Simulation summary

amorphous InGaZnO4 with a low mass density of 5.53 g cm⁻³, Zn atom (neighbours O at 1.97, 1.99 and 2.02 Å; H at 1.63 Å; nearest metal Zn at 2.77 Å; 1.63 Å from the defect) at interstitial H (charge -1; as H on metal; nearest metals Zn at 1.6 Å, Zn at 1.7 Å, In at 2.3 Å, Ga at 3.3 Å and Zn at 3.5 Å) by HSE06 ΔSCF on r²SCAN geometries (remark: not checked against measurements; a learned potential made the glass; usually not the lowest form at this charge; without the cell's charged background, about 0.2 eV higher per unit of positive charge) → Zn 2p binding energy relative to the average for zinc in the defect-free film 0.07 eV